{"formula": "a single Ir adatom on Ru(0001)", "xc": "r2SCAN+rVV10", "nearest-neighbor Ru distance at the lowest-energy site [Å]": 2.41, "adatom z coordinate at its ground-state site, with the clean surface's topmost atom at z = 0 [Å]": 1.76, "Bader charge in the most favourable adsorption site [e]": -0.35, "adatom local spin magnetic moment, magnitude, by Hirshfeld analysis at the energetically most favourable site [μB]": 0.00, "energy cost of moving from the fcc to the hcp hollow [eV]": -0.394}